At the PBEsol+D3(BJ) level, the (010) InGa₂P₂As surface (Imm2, no. 44) (8.0 Å thick) shows a theoretical VBM–CBM gap of 0.80 eV.

At the GGA-PBEsol level, Ga at the Si position (Ga_Si) (site 2 of 3) in SiO₂ (C2, no. 5) (site fraction 1/8) (remark: doubtful: it includes the strain energy of another functional's geometry) shows a substitutional energy of 5.86 eV.

At the RPBE level, the (112̄0) surface of copper tantalum oxide CuTaO₃ (R3̄c, no. 167) (7.8 Å thick) (remark: doubtful: it includes the strain energy of another functional's geometry) shows a specific surface energy of 0.75 J m⁻².

According to GGA-PBE, MgPb3 (P-6m2) has a volume of 29.7 Å³ per atom.

At the PET-OMat-S (machine-learned potential) level, the (100) MnZnF₂Cl₂ surface (Cmmm, no. 65) (13.6 Å thick) shows a specific surface energy of 0.20 J m⁻².

According to GGA-PBE, GeSi5 (Imm2) has a theoretical direct gap E_g,dir of 1.028 eV.

According to GGA-PBEsol, the (112̄0) NiAs-type CrSb surface (5.9 Å thick) has a work function Φ of 4.46 eV.

According to RPBE, the (11-20) surface of TiSiC2 (P3m1) (8.1 Å film) has an electron affinity of 3.18 eV.